r2SCAN run on HfTi2Fe3Ir2RhGa3 in Cm, No. 8 finished: mean interatomic distance between rhodium and its 14 nearest neighbouring atoms = 2.770 Å, mean interatomic distance between iridium and its 14 nearest neighbouring atoms = 2.780 Å
r2SCAN run on Ru3RhAl8 in Immm, No. 71 finished: mean interatomic distance between rhodium and its 14 nearest neighbouring atoms = 2.794 Å